crystal, space group, system, functional, remark, result
gaseous AlCl3(CO), -, name: carbonyltrichloroaluminium, binary-encounter-Bethe (BEB) theory on Hartree-Fock orbitals with an ωB97M-V threshold, not checked against measurements, electron collisional ionisation rate coefficient in a Maxwellian plasma with kT_e = 2 eV 1.7e-16 m³/s; electron collisional ionisation rate coefficient in a Maxwellian plasma with kT_e = 3 eV 1.9e-15 m³/s; electron collisional ionisation rate coefficient in a Maxwellian plasma with kT_e = 5 eV 1.5e-14 m³/s; electron collisional ionisation rate coefficient in a Maxwellian plasma with kT_e = 10 eV 8.9e-14 m³/s
Ru(CO) adsorbed on the Ru(0001) surface precovered with 9.8 × 10^14 O atoms/cm², -, lateral cell area: 1.02 nm², optB88-vdW//rev-vdW-DF2, the same calculation in rev-vdW-DF2 missed its lab check on clean surfaces, "formation energy taking Ru(s), CH4(g), H2O(g) and H2(g) as the reference states 2.93 eV; E_ads − E_ads(clean surface), positive if weaker 0.81 eV"
"BH3 adsorbed on Si(100)-(2×1), with one Cl on each dimer atom", -, "coverage 0.85 per nm², intact", RPBE-D3//r²SCAN+rVV10, "not checked against measurements; at best metastable, as a reacted form is lower in r2SCAN+rVV10", adsorption energy referenced to half a gas-phase B2H6 molecule 0.86 eV
"In-Ga-Zn oxide (amorphous, 3:1:2 metal atomic ratio)", -, "Zn atom (neighbours O at 1.92, 2.00, 2.05 and 2.05 Å; H at 1.90 Å; nearest metal Ga at 3.00 Å; 1.9 Å from the defect) at interstitial H (charge 0; as H on metal; nearest metals Zn at 1.9 Å, In at 2.1 Å, In at 2.4 Å, Zn at 2.8 Å and In at 3.3 Å)", HSE06 on r²SCAN geometries, a learned potential made the glass; the structure isn't a minimum in HSE06; the isotropic part lacks core polarization; this form is never the stable one in HSE06, Fermi contact term a_iso for ⁶⁷Zn -28.3 MHz; smallest-magnitude ⁶⁷Zn A-tensor principal component -19.0 MHz; intermediate-magnitude ⁶⁷Zn A-tensor principal component -29.4 MHz; ⁶⁷Zn hyperfine principal value (largest in magnitude) -36.6 MHz
CF4 adsorbate on a hydroxylated α-Al2O3(0001) surface with a bridging OH coverage of 15.3 per nm², -, molecularly adsorbed at 0.73 per nm², r²SCAN+rVV10, -, energy cost of deforming the surface to its adsorbed geometry 0.00 eV; adsorbate contribution to the deformation energy 0.00 eV; E_int between the deformed adsorbate and surface -0.28 eV; nonlocal vdW term of the adsorption energy -0.16 eV; zero-point energy change upon adsorption (ΔZPE) 0.01 eV; highest-frequency harmonic mode of the adsorbate 1241 cm^-1
rutile TiO2 supercell (8 formula units) containing 1 oxygen vacancy and 2 Al substituting for Ti, -, "min-energy config. found, (101) film, 50% of full strain to MoO2 lattice, SG P1, ideal rutile axes", LDA, not checked against measurements; undoped rutile TiO2 comes out much too soft; includes local shifts around the defects, mean Ti polar displacement along the a axis 0.049 Å; site-averaged Ti polar displacement δb 0.051 Å; c component of the average Ti polar displacement 0.042 Å; ionic polarization calculated from formal charges 15.0 μC cm⁻²
bare Mo(110), -, "reaction Ru(tmm)(CO)3 → Ru(tmm)(CO)2* + CO* (Ru(tmm)(CO)3 = tricarbonyl(trimethylenemethane)ruthenium) at a full inhibitor layer of bis(dimethylamino)dimethylsilane (bound by SiMe2(NMe2)2 → SiC6H17N2* + ½ H2; 2.0 per nm²), 1.54 nm² cell, gas at 10 Pa", transition-state theory on rev-vdW-DF2//r²SCAN+rVV10, "not checked against measurements; from a constrained structure, not a true saddle; the inhibitors move aside, over an unknown barrier; the rate leaves out the wait in a deeper state, so may be far too fast; the top may be a constrained point on the way into the layer; with estimated vibrations", "log10 k_fwd (k_fwd in s⁻¹, adsorbed reactant) at 250 °C 10.6"
"SiH2Cl* → SiH2* + Cl* step on the Si-terminated RhSi(011) slab (MnP prototype, axes b < a < c)", -, -, rev-vdW-DF2, this method missed its lab check, transition-state energy relative to the adsorbed reactant 0.10 eV
adsorbate-free GaAs(001) with the c(4×4)α structure, -, "neutral P atom on As's site, lateral cell area of 1.28 nm²", r²SCAN+rVV10, -, mean distance from phosphorus in the sixth atomic layer to its bonded host neighbours 2.38 Å; mean length of the P atom's bonds to the host (in the eighth atomic layer) 2.38 Å
ScI3* + Al* → ScI2* + AlI* on the Al/Sc-terminated Al3Sc(111) surface, -, -, optB88-vdW//rev-vdW-DF2, this method puts whole depositions too far uphill, "reaction energy E_rxn, non-interacting separate adsorbates 0.92 eV"
gas-phase reaction AlEt2Cl → AlHEtCl + C2H4, -, -, CCSD(T)//PBE0-D3(BJ), the same calculation in ωB97M-V missed its lab check, "enthalpy of activation, ΔH‡, at T = 298 K for one step 141.9 kJ mol⁻¹"
"In-Ga-Zn oxide (amorphous, 1:3:2 metal atomic ratio)", -, "In atom (bonded to 4 O and 1 H; to 5 O without the defect; 2.07 Å from the defect) at an O vacancy holding one H (charge +1; as H on metal; the missing O was bonded to 1 In, 1 Ga and 1 Zn; nearest metals Zn at 1.8 Å, In at 2.2 Å, Ga at 2.7 Å, Zn at 3.3 Å and Zn at 3.7 Å)", HSE06 on r²SCAN geometries, "such values missed their lab check, which had only other elements; a learned potential made the glass; the sign means little, as η is near 1", C_Q (e²qQ/h) of ¹¹⁵In -288 MHz
α-cristobalite SiO2(101) slab with single (Q3) silanols at a coverage of 4.9 nm⁻², -, "N atom (in C6H19HfInN3O2; bonded to 2 C and Hf; one of 2 alike) of the adsorbed product of the step In-O-H* + Hf(NMe2)4 → In-O-Hf(NMe2)3* + HNMe2 (earlier: InMe3 binds at O-H and loses Me as CH4, then H2O replaces the grafted group's Me with OH, releasing CH4 (twice)), surface coverage 0.61 nm⁻²", HSE06 ΔSCF on r²SCAN+rVV10 geometries, "its lab check passed, but had no case like this; the product may have lower forms", "N 1s binding energy (referenced to the vacuum level of the adsorbate-free surface, calibrated to one measured line) 403.74 eV"
hcp Ti, -, In substitutional, GGA-PBEsol, this method missed its lab check, relaxation volume 3.8 Å³; strain derivative of the formation energy under tensile biaxial strain in the (001) plane -1 meV/%; strain derivative of the defect formation energy under uniaxial tension along [100] 0 meV/%
scission of SiClCH3* into SiCH3* and Cl* on the (011) face of PtSi terminated by Si (axes b < a < c), -, -, rev-vdW-DF2, not checked against measurements, "reaction energy E_rxn, non-interacting separate adsorbates -0.44 eV"
perovskite-phase SrTiO3 with In occupying 1 of the Ti sites and F occupying 1 of the O sites in 8 formula units, -, "most stable configuration found, fully relaxed, P1 symmetry, pseudocubic a ≤ b ≤ c, clamped single-domain values at 0 K", LDA, "the same calculation in r2SCAN+rVV10 missed its lab check; the cell is polar, so this may be a frozen ferroelectric's response; omits the quantum motion that keeps real SrTiO3 non-polar", avg. static dielectric constant κ 122; total (electronic + ionic) dielectric constant along a 119; static dielectric constant along b 155; static permittivity εc 91.3
bare NiAl (110) substrate, -, "N atom (bonded to 2 N, and to Ni of the surface) of intact adsorbed benzotriazole, surface coverage 1.08 nm⁻²", r²SCAN ΔSCF on r²SCAN+rVV10 geometries, not checked against measurements, "core-level N 1s binding-energy shift (relative to N bonded to 2 N in gaseous benzotriazole, after adding the adsorbate-free surface's work function) -1.10 eV; initial-state part of the N 1s shift (relative to N bonded to 2 N in gaseous benzotriazole, after adding the adsorbate-free surface's work function) 2.78 eV; final-state (screening) part of the N 1s shift (relative to N bonded to 2 N in gaseous benzotriazole, after adding the adsorbate-free surface's work function) -3.88 eV"
Al1 N1, P6_3mc, "(0001) Shockley partial with b = 1/3⟨1-100⟩ and 30° character, Burgers vector 1/3⟨1-100⟩, line along ⟨11-20⟩, glide plane (0001), core structure: Al core: glide set, with its core atoms paired along the line; N core: glide set, unreconstructed, dipole array with cores 14 Å apart", r²SCAN, "not checked against measurements; the cell has little or no gap, so it may not be converged", "minimum bond angle at the Al core 88 °; max. bond angle, Al dislocation core 126 °"
tausonite (SrTiO3), -, "W at an interstitial site, atoms exchanged with reservoirs of the pure elements", r²SCAN with HSE06 band edges, a lower state may be missing; an unsure finite-size correction; not checked against measurements, defect formation energy E^f for a mid-gap Fermi level 0.94 eV; ground-state defect charge for EF − EV = Eg/2 6 e
polar orthorhombic ZrO2 (space group 29) with cation-site Ba at 6.25% and compensating O vacancies on 3.12% of the O sublattice, -, "(001)-oriented film, ε = +2% (biaxial), one Zr30Ba2O62 special quasirandom structure, monodomain, x1 along the long cell axis, x3 along P referenced to fluorite", GGA-PBEsol, not checked against measurements, "piezoelectric strain coefficient d33,f of a clamped thin film, normal to the film plane -11.39 pm/V"
pristine Cu(111), -, "surface Cu atom (bonded to 9 Cu, and to I of the adsorbate; level with the adsorbate-free surface's top heavy atom; one of 5 alike) beside intact adsorbed HfI4, surface coverage 1.14 nm⁻²", r²SCAN on r²SCAN+rVV10 geometries, -, "ground-state q_Bader(Cu) 0.02 e; final-state Bader charge of Cu, including the core-hole charge 0.52 e"
*SiCl2N(CH3)2 → *N(CH3)2 + *SiCl2 on the Si-terminated (112) facet of tetragonal-phase MoSi2, -, -, rev-vdW-DF2, -, "stretched N-Si bond length in the TS geometry (bond breaking) 2.61 Å; ν‡ (magnitude of the imaginary frequency, fixed slab) 48 cm^-1; net charge on the adsorbate at the saddle point (Bader partitioning) -0.75 e; E_ZPE(TS) − E_ZPE(IS) -0.05 eV"
isolated K⁰–Se⁰ atom pair, -, "positive sign corresponds to δ+ on Se, lowest electronic state obtained", scalar-relativistic r²SCAN, -, μ(R = 1.8 Å) -5.12 D; μ(R = 2 Å) -6.48 D; μ(R = 2.2 Å) -7.37 D; μ(R = 2.4 Å) -8.24 D
zinc-blende ZnS, -, "Zn vacancy, global-minimum configuration found for each charge state", HSE06, not checked against measurements, "formation energy change ΔE_form of the defect in charge state 0 for a -1.5% hydrostatic change in cell volume 8 meV; formation energy change ΔE_form of the defect in charge state 0 for a +1.5% hydrostatic change in cell volume -25 meV; change in defect formation energy at -2% biaxial strain in the (001) plane, most favorable orientation, charge state 0 -155 meV; change in defect formation energy at +2% biaxial strain in the (001) plane, most favorable orientation, charge state 0 -112 meV; change in defect formation energy at -1% strain under uniaxial stress along [110] for charge state 0, most favorable orientation -62 meV; change in defect formation energy at +1% strain under uniaxial stress along [110] for charge state 0, most favorable orientation -27 meV"